[r2SCAN+rVV10] Sr(OH)2·H2O (space group Pmc2_1): exfoliation energy of the unrelaxed monolayer = 171.3 meV/Å², bulk layer spacing d = 6.12 Å, shortest interlayer contact distance d_min = 1.63 Å
[r2SCAN+rVV10] LaBi5O9 (space group Cm): exfoliation energy of the unrelaxed monolayer = 94.1 meV/Å², bulk layer spacing d = 9.08 Å, shortest interlayer contact distance d_min = 2.81 Å
[r2SCAN+rVV10] Sb2O2(CO3) (space group Cm): exfoliation energy of the unrelaxed monolayer = 99.2 meV/Å², bulk layer spacing d = 3.25 Å, shortest interlayer contact distance d_min = 2.75 Å
[r2SCAN+rVV10] KNa2Mg2H7 (space group I4/mmm): exfoliation energy of the unrelaxed monolayer = 366.6 meV/Å², bulk layer spacing d = 9.94 Å, shortest interlayer contact distance d_min = 2.59 Å